* monoclinic TiPt3SSe7 (space group Pm), P dopant on a Se site (site 2 of 7), 1 in every 14 substituted: r2SCAN+D3(BJ) energy of substitution 0.62 eV
* orthorhombic IrSbS (space group Pmn2_1), B dopant on a S site, 1 in every 8 substituted: optB88-vdW (remark: doubtful: it includes the strain energy of another functional's geometry) energy of substitution 3.18 eV